Computed values

r²SCAN run on Pd₂CaAs₂ (I4/mmm, No. 139) (remark: doubtful: it includes the strain energy of another functional's geometry) finished: formation enthalpy = -0.79 eV atom⁻¹
PET-OMat-S (machine-learned potential) run on MoTaSeSTe₂ (P3m1, No. 156) (remark: doubtful: it includes the strain energy of another functional's geometry) finished: formation enthalpy = -0.52 eV atom⁻¹
PET-MAD-S 1.6 (machine-learned potential) run on MoVLa₂N₄ (P6̄m2, No. 187) finished: formation enthalpy = -0.96 eV atom⁻¹
PBE+D3(BJ) run on PbAgF₆ (P1̄, No. 2) (remark: doubtful: it includes the strain energy of another functional's geometry) finished: formation enthalpy = -1.59 eV atom⁻¹
PBE run on Co₄ErSi (P6̄m2, No. 187) finished: formation enthalpy = -0.33 eV atom⁻¹
PBE+U run on BaFe2Ga2O7 (C2/c) finished: formation enthalpy = -2.22 eV atom⁻¹
PBE run on NiPd (Pmmn, No. 59), FM finished: formation enthalpy = 0.04 eV atom⁻¹
PBE+D3(BJ) run on InSe (R3m, No. 160) finished: formation enthalpy = -0.49 eV atom⁻¹ [observed: formation enthalpy = -118 kJ/mol (rhombohedral, 298 K)]
PBE run on ordered HgSe₀.₂₅Te₀.₇₅ (R3m, No. 160) finished: formation enthalpy = -0.15 eV atom⁻¹
PBE run on Sn₂CuAg₅ (P2₁/m, No. 11) (remark: doubtful: it includes the strain energy of another functional's geometry) finished: formation enthalpy = 0.07 eV atom⁻¹
PBEsol run on SnInAu₉Sb (P4mm, No. 99) (remark: doubtful: it includes the strain energy of another functional's geometry) finished: formation enthalpy = -0.03 eV atom⁻¹
r²SCAN run on Ga3N2Sb (P3m1) (remark: doubtful: it includes the strain energy of another functional's geometry) finished: formation enthalpy = -0.28 eV atom⁻¹